First-principles data

compound, symmetry, case, method, remark, result
AgP2VS6, -, "neutral vacant S site (Va_S) (site 1 of 3) in a sheet, 20-atom simulation cell", DFT-PBEsol, not the ground state, height between the outermost atoms 4.102 Å; largest shift of a host atom 0.642 Å
SnBiSbTe4, -, "neutral Sn vacancy (site 2 of 2) in a sheet, 28-atom cell", DFT (r2SCAN), -, height between the outermost atoms 11.05 Å; mean outward shift of the defect site's first shell of neighbours -0.090 Å; largest shift of a host atom 0.420 Å
VPt2SSe5, -, "neutral vacant Se site (Va_Se) (site 5 of 5) in a sheet, 27-atom simulation cell", hybrid DFT (HSE06), -, height between the outermost atoms 3.319 Å; mean outward shift of the defect site's first shell of neighbours 0.005 Å; largest shift of a host atom 0.691 Å
Ga2SeS, -, "neutral Se-on-Ga antisite (next to 1 Ga, 1 S and 2 Se) in a sheet, 32-atom cell", DFT (r2SCAN), -, height between the outermost atoms 5.406 Å; mean outward shift of the defect site's first shell of neighbours 0.220 Å; largest shift of a host atom 0.620 Å
Nb3TeCl7, -, "neutral vacant Cl site (Va_Cl) (site 2 of 3) in a sheet, 33-atom simulation cell", DFT (r2SCAN), -, height between the outermost atoms 3.847 Å; mean outward shift of the defect site's first shell of neighbours 0.174 Å; largest shift of a host atom 0.178 Å
HfNb2Se6, -, "Ta substituting for Nb in a sheet, 1 in 6", DFT (r2SCAN), "doubtful: the cells may differ in a second way, such as a distortion that only some of them made, so their differences needn't come from the stated change", height between the outermost atoms 3.635 Å; mean distance from the doped site to its 6 nearest neighbours 2.595 Å
CuC2NH2Br, -, "Te atom occupying a Br lattice site (Te_Br) in a sheet, 16.7% Te doping", DFT (r2SCAN), -, height between the outermost atoms 4.215 Å; mean distance from the doped site to its 3 nearest neighbours 2.502 Å; change in area per atom 2.750 %
SnPt3S8, -, "neutral antisite Sn on the Pt sublattice (Sn_Pt) (site 1 of 2) in a sheet, 36-atom simulation cell", hybrid DFT (HSE06), -, height between the outermost atoms 2.923 Å; mean outward shift of the defect site's first shell of neighbours 0.170 Å; largest shift of a host atom 0.200 Å
LaHI2, -, "neutral vacant H site (Va_H) in a sheet, 64-atom simulation cell", hybrid DFT (HSE06), -, height between the outermost atoms 4.372 Å; mean outward shift of the defect site's first shell of neighbours 0.073 Å; largest shift of a host atom 0.073 Å
AcPtI, -, "Br atom occupying an I lattice site (Br_I) in a sheet, 12.5% Br doping", hybrid DFT (HSE06), "doubtful: differences from other cells or methods may come from unequal k-meshes, smearings or other settings", height between the outermost atoms 8.399 Å; change in area per atom -0.737 %
ordered GaTe0.5Se0.5, -, "neutral vacant Te site (Va_Te) in a sheet, 32-atom simulation cell", hybrid DFT (HSE06), -, height between the outermost atoms 5.160 Å; mean outward shift of the defect site's first shell of neighbours -0.162 Å; largest shift of a host atom 0.591 Å
WV3Se8, -, "neutral vacant Se site (Va_Se) (site 3 of 4) in a sheet, 36-atom simulation cell", DFT-PBEsol, -, height between the outermost atoms 3.310 Å; mean outward shift of the defect site's first shell of neighbours 0.084 Å; largest shift of a host atom 0.103 Å
HfTiVSe6, -, "neutral vacant Se site (Va_Se) (next to 1 Hf and 2 Ti) in a sheet, 27-atom simulation cell", DFT (r2SCAN), -, height between the outermost atoms 3.251 Å; mean outward shift of the defect site's first shell of neighbours 0.335 Å; largest shift of a host atom 0.364 Å
PtTa2Se6, -, "neutral Se vacancy (site 1 of 3) in a sheet, 27-atom cell", DFT (r2SCAN), -, height between the outermost atoms 4.194 Å; mean outward shift of the defect site's first shell of neighbours -0.102 Å; largest shift of a host atom 0.486 Å
YHSe2, P2_1/m, "two-dimensional structure, number of layers: 2", HSE06+D3, -, height between the outermost atoms 15.22 Å; mean spacing of the layers 8.563 Å
WMo2O8, -, "neutral O vacancy (2-fold site) in a sheet, 33-atom cell", DFT (r2SCAN), -, height between the outermost atoms 6.799 Å; mean outward shift of the defect site's first shell of neighbours -0.583 Å; largest shift of a host atom 1.117 Å